Calculated properties

Within r2SCAN+rVV10, C2/m Nb6C5(110) on P-3m1 Ge2Sb2Te5(0001) is found to have a shortest distance across of 2.84 Å and an interface dipole of -1.05 eV. CuInS2 (110) covered by LaScO3 (001), lattice match 2 was studied in r2SCAN+rVV10 with HSE06 band edges, where its valence offset (film less substrate) equals -2.01 eV and its conduction offset (film less substrate) equals 2.64 eV. Within r2SCAN+rVV10 with HSE06 band edges, the GaSe/BiClTe vdW heterojunction (remark: this method failed a lab check: barrier for holes) is found to have a hole barrier from the lower sheet into the upper of 0.382 eV. Within r2SCAN+rVV10, ZrS3 (001) with a Sr3BiN (100) overlayer, lattice match 2 is found to have a work of separation of 0.733 J/m², a shortest distance across of 3.05 Å and an interface dipole of -2.61 eV. SiO2 (100) (P41212) with a Pd (110) overlayer, lattice match 4 was studied in r2SCAN+rVV10, where its shortest distance across equals 2.13 Å. Im-3m Nb(110) on Fm-3m Fe3Al(110) was studied in r2SCAN+rVV10, where its work of separation equals 4.50 J/m², its shortest distance across equals 2.61 Å and its contact potential equals -0.155 eV. Within r2SCAN+rVV10 with HSE06 band edges, monolayer GeSe on Ir(110) (remark: the sheet didn't stay whole; this method failed a lab check: a barrier's change between two contacts, against spectra) is found to have an electron barrier of 1.09 eV and a hole barrier of 0.778 eV. Within HSE06 + SOC, the AlAs0.4375Sb0.5625/InP heterojunction, (110) orientation, at the in-plane lattice constant of InP is found to have an electron barrier from the first layer into the second of -0.533 eV, a hole barrier from the first layer into the second of 0.518 eV, a calculated first layer's gap of 1.40 eV and a calculated second layer's gap of 1.38 eV. Zn2PN3 (100) with a Pd2Si (11-21) overlayer was studied in r2SCAN+rVV10, where its shortest distance across equals 1.80 Å and its interface dipole equals 1.18 eV. Within r2SCAN+rVV10, Nb3Se4 (10-10) with a NiAl (110) overlayer is found to have a work of separation of 1.45 J/m², a shortest distance across of 2.42 Å and a contact potential of 1.30 eV. Within r2SCAN with hybrid band edges, a Sc0.8Sn0.2O1.6/4H-SiC stack (remark: a learned potential made the glass) is found to have a hole barrier of 1.49 eV. Within r2SCAN+rVV10, P63/mmc NiSb(10-10) on Pm-3n Nb3Sn(110) is found to have a work of separation of 3.06 J/m², a shortest distance across of 2.57 Å and a contact potential of 1.05 eV. hexagonal MoTe2 (0001) covered by CsICl2 (01-12) was studied in r2SCAN+rVV10 with HSE06 band edges, where its valence offset (film less substrate) equals -1.66 eV and its conduction offset (film less substrate) equals 0.341 eV. TiAlN2 (001) [rock salt (100)] on a P (010) substrate was studied in r2SCAN+rVV10 with HSE06 band edges (remark: this method failed a lab check: a barrier's change between two metals on one substrate), where its electron barrier equals 0.155 eV and its hole barrier equals 0.238 eV. Within r2SCAN+rVV10, Nb2Se9 (010) with a ZnSe (110) overlayer is found to have a work of separation of 0.367 J/m², a shortest distance across of 2.44 Å and an interface dipole of 0.225 eV. Within r2SCAN+rVV10, HfTe3 (10-1) with a MnIr (110) overlayer is found to have a work of separation of 2.49 J/m², a shortest distance across of 2.64 Å and a contact potential of 0.172 eV. In(101) on Li-ended LiAlO2(101) (γ-LiAlO2 structure) was studied in r2SCAN+rVV10 with HSE06 band edges, where its electron barrier equals 2.26 eV. Ta3N5 (110) with a K3P (10-10) overlayer was studied in r2SCAN+rVV10, where its work of separation equals 0.862 J/m², its shortest distance across equals 2.57 Å and its interface dipole equals -2.32 eV. F-43m InSb(110) on R-3m AgInO2(01-12), fit 2 was studied in r2SCAN+rVV10, where its work of separation equals 0.577 J/m², its shortest distance across equals 2.25 Å and its interface dipole equals -0.119 eV. Within r2SCAN+rVV10 with HSE06 band edges, Al (110) on a BaZnOS (011) substrate, lattice match 2 (remark: this method failed a lab check: a barrier's change between two metals on one substrate) is found to have an electron barrier of 0.826 eV and a hole barrier of 2.55 eV. Ag (110) on a Na2S (110) substrate, lattice match 3 was studied in r2SCAN+rVV10 with HSE06 band edges (remark: this method failed a lab check: a barrier's change between two metals on one substrate), where its electron barrier equals 1.05 eV and its hole barrier equals 2.53 eV. Within r2SCAN+rVV10, Fm-3m Cu(100) on P63/mmc Ru(10-11), fit 3 is found to have a work of separation of 4.26 J/m², a shortest distance across of 2.47 Å and a contact potential of -0.458 eV. the Na0.5Ag0.5NbO3/YScO3 heterojunction, (001) orientation, at the in-plane lattice constant of SrTiO3 was studied in a dielectric-dependent hybrid + SOC, where its hole barrier from the first layer into the second equals 0.744 eV, its calculated first layer's gap equals 2.49 eV and its calculated second layer's gap equals 6.84 eV. Within r2SCAN+rVV10, Ta3N5 (110) with a BaI2 (100) overlayer is found to have a work of separation of 0.548 J/m², a shortest distance across of 2.91 Å and an interface dipole of -0.0417 eV. Within r2SCAN+rVV10 with HSE06 band edges, Fm-3m KBr(110) on Imma Zn2SnO4(001) [spinel (100)] is found to have a valence offset (film less substrate) of -0.934 eV and a conduction offset (film less substrate) of 1.77 eV. Within r2SCAN+rVV10, TeO2 (101) with an Ag (111) overlayer is found to have a shortest distance across of 2.45 Å and an interface dipole of 0.290 eV. Fm-3m Pd(100) on P4/nmm AgLaOS(102) was studied in r2SCAN+rVV10 (remark: this method failed a lab check: work of separation), where its work of separation equals 1.92 J/m². Within r2SCAN+rVV10 with HSE06 band edges, cubic SrZrO3 (100) covered by AgIn5Se8 (001) is found to have a valence offset (film less substrate) of -0.255 eV and a conduction offset (film less substrate) of -3.92 eV. Within r2SCAN+rVV10, P42/mnm RuO2(100) on R-3m KBiS2(10-14) is found to have a shortest distance across of 2.20 Å and an interface dipole of 1.55 eV. NiSb2 (010) on a BaCu2Se2 (001) substrate was studied in r2SCAN+rVV10 with HSE06 band edges (remark: this method failed a lab check: a barrier's change between two metals on one substrate), where its electron barrier equals 1.14 eV and its hole barrier equals 0.550 eV. Within r2SCAN+rVV10, Pm-3m HfIr3(111) on R-3m Sb(0001) is found to have a work of separation of 2.25 J/m², a shortest distance across of 2.52 Å and a contact potential of 0.543 eV. P42/mnm MgF2(100) on R-3m CuAlO2(11-20) was studied in r2SCAN+rVV10, where its work of separation equals 1.24 J/m², its shortest distance across equals 1.76 Å and its interface dipole equals 1.27 eV.